First-principles data

subsurface interstitial F under the Si-terminated hexagonal MoSi2(10-11) surface, the most weakly bound atom of an adsorbed layer of 9.8 F atoms/nm² (7 per cell), with the others left on the surface, most stable site up to 2.15 Å deep | rev-vdW-DF2 (remark: this method missed its lab check on pure metals; a whole plane shifted sideways, so it may depend on the slab's size; reference state: metastable, as a structure with a displaced host atom lies lower) | ΔE vs. F(ads) 3.82 eV